formula  system  theory  remark  result
hydroxylated m-HfO2(-111) with terminal and bridging OH coverages of 2.3 and 2.3 nm⁻²  surface O atom (bonded to 2 H and Hf; donating an H bond to O; 0.4 Å above the adsorbate-free surface's top heavy atom) beside reacted EtCOOH (split into C3H5O2 (on Hf) and H (on O)), surface coverage 0.76 nm⁻²  r2SCAN ΔSCF on r2SCAN+rVV10 geometries  its lab check passed, but had no case like this; other products may be lower  O 1s BE (vs. E_vac of the adsorbate-free surface, one-point calibration to experiment) 538.47 eV; EB(O 1s) − EB(substrate O 1s) 3.27 eV; O 1s initial-state shift vs. the substrate line 1.34 eV; ΔBE_final(O 1s) vs. substrate peak 1.93 eV
bare W(110) surface  reaction [C2H6N]* + HfCp(OMe)3 → OMe* + [C2H6N]Hf(C5H5)(OMe)2 (HfCp(OMe)3 = (cyclopentadienyl)trimethoxohafnium) at a full inhibitor layer of bis(dimethylamino)dimethylsilane (bound by SiMe2(NMe2)2 → SiC4H12N* + C2H6N*; 1.3 per nm²), 1.48 nm² periodic slab, gas held at 10 Pa  transition-state theory on optB88-vdW//r2SCAN+rVV10  not checked against measurements; a structure isn't fully relaxed; from a constrained structure, not a true saddle; with estimated vibrations  common logarithm of the net per-site reaction rate in s⁻¹ at 150 °C, competition from other reactions ignored -17.9; common logarithm of the net per-site reaction rate in s⁻¹ at 250 °C, competition from other reactions ignored -15.9; common logarithm of the net per-site reaction rate in s⁻¹ at 350 °C, competition from other reactions ignored -14.5